DFT results

| formula | case | theory | remark | NQCC C_Q for ¹⁷O [MHz] |
|---|---|---|---|---|
| amorphous InGaZnO4 with a low mass density of 5.53 g cm⁻³ | O atom (bonded to 1 In and 2 Ga; 3.86 Å from the defect) at an O vacancy (charge +2; the missing O was bonded to 3 In and 1 Zn; nearest metals In at 2.2 Å, In at 2.4 Å, In at 2.8 Å, In at 3.3 Å and Zn at 3.5 Å) | LAK on r²SCAN geometries | such values missed their lab check; a learned potential made the glass; includes a lasting rearrangement of the glass | 5.93 |